formula, system, method, remark, result
"TS(MoO₂I₂ + H₂O → MoO(OH)₂I₂, gas-phase addition)", singlet path, ωB97X-D3(BJ), -, H-O distance (breaking bond) 1.25 Å; H-O Mayer bond order (breaking bond) 0.40; Mo-O distance (forming bond) 2.10 Å; Mo-O Mayer bond order (forming bond) 0.66; H-O distance (forming bond) 1.18 Å; H-O Mayer bond order (forming bond) 0.50
clean Si₀.₇₅Ge₀.₂₅(001) 2x1, "reaction PH3(g) → PH2* + H* (dissociative adsorption) at the two atoms of one dimer (bare Si and bare Si), 2.41 nm² cell", r²SCAN+rVV10, this method missed its lab check on barriers; one random arrangement of the alloy, activation barrier (from the adsorbed state) 0.87 eV; transition-state energy (relative to the separated reactants) -0.54 eV; reverse barrier 1.80 eV
pair of neutral Ar and Cs atoms in vacuum, "lowest electronic state found, classical scattering by the repulsive part of the potential, by centre-of-mass energy", scalar-relativistic CCSD(T), not checked against measurements, momentum-transfer cross section (at 100 eV) 5.32 Å²; momentum-transfer cross section (at 300 eV) 3.03 Å²; momentum-transfer cross section (at 1000 eV) 1.46 Å²; momentum-transfer cross section (at 3000 eV) 0.704 Å²
baddeleyite (O₂Zr), "Rh dopant on a Zr site, net spin 3 μB at charge +2 and 2 μB at charge +1", HSE06 + one-dimensional multiphonon theory, "the same atoms are lower as another defect; the host also self-traps holes; other routes probably dominate; such values missed their lab check badly, and real capture can be far faster", direct multiphonon capture cross-section at 300 K (hole capture at charge +1) 5.1e-21 cm²; direct multiphonon capture cross-section at 150 K (hole capture at charge +1) 3.6e-22 cm²; direct multiphonon capture cross-section at 450 K (hole capture at charge +1) 1.9e-20 cm²; direct multiphonon capture coefficient at 300 K (hole capture at charge +1) 3.3e-14 cm³/s; activation energy of the capture cross-section near 300 K (hole capture at charge +1) 0.09 eV